DFT results

With r²SCAN shifted to the HSE06 gap, we obtain for AlCuFrF₆ (Imma, no. 74) a refractive index at long wavelengths of 1.47, an electronic permittivity of 2.17, a refractive index at 589 nm of 1.48, a birefringence at long wavelengths of 0.040, a birefringence at 589 nm of 0.044 and a Abbe number of 93. Calculations on AlScLa₂S₆ (P2₁/c, no. 14) with DFT-r2SCAN yield a mean electron mass of 1.20 electron masses.